First-principles data

Compound  Case  Theory  Remark  I$_{IR}$ per cell (E ⊥ surface) [km/mol]
α-cristobalite SiO2(101) with 4.9 single silanols per nm²  band of the O-H stretch of weakly hydrogen-bonded OH bonded to Si (one mode per cell) at the reacting site before the step Si-O-H* + HfCl4 → Si-O-HfCl3* + HCl (earlier: SiCl4 binds at O-H and loses Cl as HCl, then H2O replaces the grafted group's Cl with OH, releasing HCl (three times)), 1.6 nm² cell  rev-vdW-DF2  not checked against measurements  2.5